| compound | space group | system | theory | remark | total spin moment m_s of the cell [μ_B] | maximum local spin moment [μ_B] |
|---|---|---|---|---|---|---|
| rhombohedral Br6 Pb1 Rb4 | R3̄c | In_{Pb}, 1 in 4 | DFT-PBEsol | - | 1 | 0.347 |
| cubic Br3 Ca3 Sb1 | Pm3̄m | Sn_{Sb}, 1 in 4 | DFT (LDA) | doubtful: the moment doesn't fit the electron count, so bands are partly filled on this k-mesh | 0.778 | 0.130 |
| cubic manganese hexafluorotitanate | Fm3̄m | O_{F}, 1 in 24 | DFT-r2SCAN | - | 19 | 4.381 |
| cubic barium fluoride | - | Lu_{Ba}, 1 in 8 | DFT-r2SCAN | - | 1 | 0.024 |